{"compound": "SrAu3Ge", "space_group": "P4/nmm", "system": "(201) surface, ending in Ge over Au", "method": "DFT-r2SCAN", "tensile surface stress averaged over directions [N/m]": 0.6}
{"compound": "Si2ON2", "space_group": "Cmc21", "system": "C on Si's site, in the growth that favours it most", "method": "r2SCAN with HSE06 band edges", "formation energy with Fermi level in mid gap [eV]": 4.51}